1. In8P3Sb5 (P4mm): mBEEF density of states within about 0.4 eV of the Fermi level 0.386 states/eV per atom
2. Al6CoCu2Rh (P3m1), neutral Rh_Al defect (next to 6 Al, 3 Co, 1 Cu and 1 Rh), 30-atom host supercell, chemical potentials taken from the elemental phases: HSE06 (remark: doubtful: it includes the strain energy of another functional's geometry) formation energy 1.0 eV
3. BiSb7O14 (P1): PBEsol (remark: doubtful) hole mass (harmonic mean over directions) 1.792 m_e
4. HfPV2 (Cmcm): PBEsol elastic Debye temperature 486.3 K
5. VPd8 (I4/mmm), Zn substituting for Pd (next to 10 Pd and 2 V), 1 in 24: PBEsol density of states within about 0.4 eV of the Fermi level 0.932 states/eV per atom
6. Hf2NbS10Zr2 (P3m1), I_S defect (site 4 of 10), 1/30 substitution: rVV10 substitution energy 0.6 eV
7. Sb2SnTe4 (R-3m), Tl_Sn defect, 1/4 substitution: LDA (remark: doubtful: it includes the strain energy of another functional's geometry) substitution energy 0.1 eV
8. IrSrZn2(11-20) surface (R-3m), 6.4 Å thin film: r²SCAN (remark: doubtful: the cell's symmetry or starting geometry may have kept it from a lower structure) work function 3.6 eV
9. Cs3AgF4 (Immm), (100) surface, 8.1 Å film: HISS calculated band gap 4.2 eV
10. GeSn4Te5(100) surface (I4), 14.7 Å thin film: HSE06 electron affinity 3.6 eV
11. Ba4LaMg5(110) surface (P4/mmm), 11.8 Å thin film: r²SCAN surface energy 0.5 J/m2
12. Pt4SSe9V (P3m1), neutral v_Pt defect (site 3 of 4), 45-atom host supercell, chemical potentials taken from the elemental phases: PET-OMat-S (machine-learned potential) (remark: doubtful: it includes the strain energy of another functional's geometry) formation energy 3.0 eV
13. La2MgSn9 (P4/mmm), neutral V_Sn defect (site 1 of 4), 24-atom host supercell, chemical potentials taken from the elemental phases: BEEF-vdW (remark: doubtful: it includes the strain energy of another functional's geometry) formation energy 0.2 eV
14. Ag2SiSnTe4 (Fmm2), neutral V_Te defect (site 1 of 2), 32-atom host supercell, chemical potentials taken from the elemental phases: HSE06 (remark: doubtful: it includes the strain energy of another functional's geometry) formation energy 1.2 eV
15. InSb3SeTe5 (R3m), neutral Te vacancy (site 4 of 5), 40-atom cell, from the pure elements: PET-OMAD-S (machine-learned potential) (remark: doubtful: it includes the strain energy of another functional's geometry) formation energy 1.2 eV
16. CoPdCuSn (P3m1), Al substituting for Co, 1 in 9: PBEsol (remark: doubtful) substitution energy -1.1 eV
17. NiPdSb (F-43m): HSE06 calculated band gap 0.0 eV
18. Co3Ti5 (P63/mcm): r²SCAN density of states within about 0.4 eV of the Fermi level 1.062 states/eV per atom
19. Au4In4SeTe7 (Cm): r²SCAN mean electron effective mass 0.29 m_e
20. Cr (elemental chromium) (Im-3m): HSE06 density of states within about 0.4 eV of the Fermi level 0.432 states/eV per atom
21. Al6Ge2Pd (P31m), neutral Ge_Al defect (11-fold site), 27-atom host supercell, chemical potentials taken from the elemental phases: PET-MAD-S 1.6 (machine-learned potential) formation energy 0.5 eV
22. Al3Ga3In2P8 (Pm): mBEEF calculated widest gap near the Fermi level 1.853 eV, calculated gap between filled and empty levels 1.853 eV
23. AgAl2SiSr(100) surface (Imm2), 6.3 Å thin film: r²SCAN (remark: doubtful) density of states within about 0.2 eV of the Fermi level 0.546 states/eV per atom
24. Sc3In3Al2N8 (P3m1), neutral Al interstitial, 32-atom cell, from the pure elements: HSE06 (remark: doubtful: it includes the strain energy of another functional's geometry) formation energy 4.7 eV
25. AgCaLaSi3 (Fmmm), Ge_Si defect (site 1 of 2), 1/12 substitution: r²SCAN substitution energy 0.0 eV
26. AgCl5K4(100) surface (I4), 4.8 Å thin film: N12-SX calculated band gap 4.0 eV
27. β-tantalum heminitride(11-20) surface, 7.9 Å thin film: r2SCAN+SOC density of states within about 0.2 eV of the Fermi level 0.531 states/eV per atom
28. NaSr3TaO6 (R-3c), neutral Sr vacancy, 44-atom cell, from the pure elements: MACE-MPA-0 (machine-learned potential) formation energy 4.8 eV
29. AlAuS2(110) surface (P2/c), 6.3 Å thin film: HSE06 surface energy 0.2 J/m2
30. RbC3O3 (C2/m), neutral C interstitial, 28-atom cell: r²SCAN calculated widest gap near the Fermi level 0.653 eV, calculated gap between filled and empty levels 0.472 eV
31. Ba2InMg6(100) surface (C2/m), 21.2 Å thin film: HISS calculated band gap 0.0 eV
32. Pd3Te8 (R-3): r²SCAN density of states within about 0.4 eV of the Fermi level 0.504 states/eV per atom